First-principles data

* B₂SnV₅ [I4/mcm, tetragonal]: DFT-r2SCAN formation energy -0.42 eV/atom
* Cs2ThUSe6 [Fm-3m]: r2SCAN+rVV10 density 5.94 g/cm³, energy above competing phases 69 meV/atom, cohesive energy 4.56 eV/atom
* Li3FeO4 [P2/c], double counting: following, kelvin: 600: PBEsol+DMFT at 600 K magnetic ions' share of the states at the poorer edge of the gap by DMFT, taken as 0 if there is no gap or a wide band sets it 28 %
* lanthanum cobalt manganese oxide [P2₁/m, monoclinic]: DFT-r2SCAN formation energy -2.81 eV/atom
* FNTa [Pmmn, orthorhombic]: DFT-r2SCAN magnetic moment 0.00 μB/atom
* rhodium monosilicide [Pm3̄m, cubic]: DFT-r2SCAN density 8.46 g/cm³, energy above competing phases 339 meV/atom, cohesive energy 5.56 eV/atom, states at Fermi level 0.91 per eV per atom [experimental value: density = 8.4 g/cm³ (B2, X-ray density)]
* AgAl3Te5 [Cc]: DFT-r2SCAN formation energy -0.51 eV/atom
* KSbF6 [P-31c]: DD-r2SCANH with spin-orbit coupling calculated band gap 12.88 eV
* LiIO3 [P63]: r2SCAN+rVV10 density 4.67 g/cm³, energy above competing phases -62 meV/atom, cohesive energy 3.38 eV/atom [experimental value: density = 4.5 g/cm³ (α, hexagonal, 293 K)]
* Cr₂FH₆Rb [Cmc2₁, orthorhombic]: DFT-r2SCAN magnetic moment 0.00 μB/atom
* CaF₇Sb [Imma, orthorhombic]: DFT-r2SCAN density 2.96 g/cm³, energy above competing phases 26 meV/atom, cohesive energy 4.25 eV/atom
* CrMnSb₂ [Pmma, orthorhombic]: DFT-PBE largest atomic moment 3.18 μB, magnetisation 0.48 T, size of the spin polarisation at Fermi level 11 %, lead of parallel spins over the best other order -7 meV per magnetic atom
* CsNi8Bi8 [P422]: r2SCAN+rVV10 formation energy -0.03 eV/atom
* AgF₅OV [P4, tetragonal]: r2SCAN+U+rVV10 volume 15.2 Å³/atom
* NaBaPb6 [P4/mmm]: r2SCAN+rVV10 formation energy -0.30 eV/atom
* Na2BaFeV2O8 [P-3m1]: r2SCAN+U (remark: the magnetic order is undecided) largest atomic moment 3.45 μB, magnetisation 0.24 T, lead of parallel spins over the best other order 0.0 meV per magnetic atom
* BaFeSi2O6 [P-1]: r2SCAN+U volume 14.7 Å³/atom
* Ag₂S₄TiTl₂ [I4̄2m, tetragonal]: r2SCAN+rVV10 formation energy -0.66 eV/atom
* AgCuF₆Na₂ [P2₁/c, monoclinic]: DFT-r2SCAN magnetic moment 0.00 μB/atom
* TlMoF4 [Immm]: DFT-r2SCAN largest atomic moment 1.12 μB, magnetisation 0.00 T, lead of parallel spins over the best other order -167.9 meV per magnetic atom
* ferrous fluoride [I4̄2d, tetragonal]: r2SCAN+U largest atomic moment 3.36 μB, magnetisation 0.00 T, lead of parallel spins over the best other order -26 meV per magnetic atom [experimental value: FeF2 (P42/mnm): ordered moment = 4 μB (for Fe, 23 K); FeF2 (amorphous): saturation moment per atom = 1.3 μB (film, approximate; saturated at high field, below 21 K, magnetization)]
* RbAlMo2O8 [C2/m]: DFT-PBEsol formation energy -2.14 eV/atom
* As₂ClCuO₃ [P6mm, hexagonal]: r2SCAN+rVV10 volume 15.6 Å³/atom
* O₆Rh₂SbTl [R3̄, rhombohedral]: r2SCAN+rVV10 density 6.53 g/cm³, cohesive energy 4.54 eV/atom
* Mg3GaBN4 [P2/m]: DFT-PBE calculated least direct gap 1.84 eV
* CrPRu [Pnma, orthorhombic]: DFT-r2SCAN volume 13.3 Å³/atom
* NiSb₂Zn [P3̄m1, trigonal]: DFT-r2SCAN shear modulus 39.9 GPa, Young's modulus 104 GPa
* As₂SSn [Pmn2₁, orthorhombic]: DFT-HSE06 calculated least direct gap 0.53 eV
* GdPdSn [Pnma, orthorhombic]: DFT-r2SCAN magnetic moment 0.00 μB/atom
* Yb2PdGe6 [Amm2]: DFT-r2SCAN density 8.17 g/cm³, energy above competing phases 94 meV/atom, cohesive energy 3.93 eV/atom, states at Fermi level 0.63 per eV per atom
* Ni2FeGe [Fm-3m]: DFT-r2SCAN shear modulus 44 GPa, Young's modulus 123 GPa
* AlB₂Cr₂ [Cmmm, orthorhombic]: DFT-r2SCAN largest atomic moment 0.76 μB, magnetisation 0.00 T, size of the spin polarisation at Fermi level 0.0 %, lead of parallel spins over the best other order -5 meV per magnetic atom